First-principles data

W4Pt4AgAu3 (I4mm, #107) was studied in DFT (r2SCAN), where its near-Fermi-level density of states (DOS, window half-width ≈ 0.4 eV) equals 0.408 states/eV per atom and its mixing enthalpy with respect to P4/nmm WPtAg and P4/nmm WPtAu equals -10.88 meV per atom.
Within r2SCAN+rVV10, TaNb2VN4 (P-6m2) (remark: doubtful: the average over energy may be far from the value at the Fermi level itself, and can even change the other way) is found to have a near-Fermi-level density of states (DOS, window half-width ≈ 0.4 eV) of 0.137 states/eV per atom.
Within hybrid DFT (HSE06), a neutral Ag antisite on the Rh site in Ca2RhAgN (P4/mmm, #123) (simulation box of 30 atoms) is found to have a near-Fermi-level density of states (DOS, window half-width ≈ 0.4 eV) of 0.307 states/eV per atom.
Ti substituting for V (next to 8 Pd and 4 V) in V3Pd5 (Cmmm) (1 in 12) was studied in LDA (VWN), where its near-Fermi-level density of states (DOS, window half-width ≈ 0.4 eV) equals 1.169 states/eV per atom.
A neutral B interstitial in HfV2P (Cmcm, #63) (simulation box of 24 atoms) was studied in DFT (r2SCAN), where its near-Fermi-level density of states (DOS, window half-width ≈ 0.4 eV) equals 0.498 states/eV per atom.
Within DFT-LDA, Nb3Mo2 (I4/mmm, #139) is found to have a near-Fermi-level density of states (DOS, window half-width ≈ 0.4 eV) of 0.825 states/eV per atom.
Mg substituting for In in PdCu4In (F-43m, #216) (substituted fraction x = 1/4) was studied in DFT (r2SCAN), where its near-Fermi-level density of states (DOS, window half-width ≈ 0.4 eV) equals 0.345 states/eV per atom.
Within DFT (PBEsol), Mn4CrSe8 (R-3m, #166) is found to have a near-Fermi-level density of states (DOS, window half-width ≈ 0.4 eV) of 0.564 states/eV per atom, a spin polarisation near the Fermi level of -17.72 % and a largest local magnetic moment (spin contribution) of 3.890 μ_B.
Within optB86b-vdW, ordered RuCl2.5I0.5 (Amm2, #38) is found to have a near-Fermi-level density of states (DOS, window half-width ≈ 0.4 eV) of 0.716 states/eV per atom.
Within HSEsol, Bi substituting for Hf in Co2HfSi2 (I4/mmm, #139) (substituted fraction x = 1/5) is found to have a near-Fermi-level density of states (DOS, window half-width ≈ 0.4 eV) of 0.302 states/eV per atom.
Ge substituting for Ga in Au3Ag3Ga (P63/m, #176) (substituted fraction x = 1/4) was studied in DFT (PBEsol), where its near-Fermi-level density of states (DOS, window half-width ≈ 0.4 eV) equals 0.291 states/eV per atom.
Within DFT (r2SCAN), SrPt3Si2 (P63/mmc, #194) is found to have a near-Fermi-level density of states (DOS, window half-width ≈ 0.4 eV) of 0.347 states/eV per atom.
Cu substituting for Ir in IrPtSn4 (P4/mmm, #123) (substituted fraction x = 1/4) was studied in hybrid DFT (HSE06) (remark: doubtful), where its near-Fermi-level density of states (DOS, window half-width ≈ 0.4 eV) equals 0.267 states/eV per atom.
Within DFT (r2SCAN), a neutral N vacancy defect (site 1 of 2) in Ti8CN4 (R-3m, #166) (simulation box of 26 atoms) is found to have a near-Fermi-level density of states (DOS, window half-width ≈ 0.4 eV) of 0.616 states/eV per atom.
Within DFT (PBEsol), BaLa2Zn3 (P4/mmm) is found to have a near-Fermi-level density of states (DOS, window half-width ≈ 0.4 eV) of 0.893 states/eV per atom.
Within DFT (PBEsol), a neutral Ag vacancy defect (site 5 of 7) in ordered Ag7Sn0.5Ge0.5 (Amm2, #38) (simulation box of 32 atoms) is found to have a near-Fermi-level density of states (DOS, window half-width ≈ 0.4 eV) of 0.304 states/eV per atom.